Simulation summary

Crystal; Symmetry; System; Functional; Frequency at which the normalised accumulated lattice thermal conductivity reaches 50% [1/cm]; Frequency at which the normalised accumulated lattice thermal conductivity reaches 90% [1/cm]
Ba3NiNb2O9; P-3m1; at 300 K; r2SCAN+U; 62; 249
yttrium copper magnesium selenide YCuMgSe3; #11; T/K = 300; DFT (r2SCAN); 36; 143
Ba3Fe2WO9; P-3m1; at 300 K; r2SCAN+U; 64; 280
Pd3P2S8 (palladium thiophosphate); #164; T/K = 600; r2SCAN+rVV10; 34; 207